RPBE gives Zn migration along the fcc Cu Σ11 (113)[1-10] symmetric tilt GB (remark: the same calculation in r2SCAN missed its lab check) an energy of the substitutional Zn above the most stable state of Zn there of 0.00 eV, an energy of the pair of substitutional Zn and a vacancy on Cu sites above the most stable state of Zn there of 0.77 eV and an energy of the Zn interstitial or interstitialcy above the most stable state of Zn there of 1.77 eV.